{"compound": "Sr4As2O", "space_group": "I4/mmm", "method": "DFT-HSE06", "calculated energy gap [eV]": 1.84}
{"compound": "LaScSb", "space_group": "I4/mmm", "method": "DFT-PBEsol", "mass density [g/cc]": 6.12, "signed distance to the hull of all other phases (positive above) [meV/atom]": -22, "DOS(E_F) [per eV per atom]": 1.31}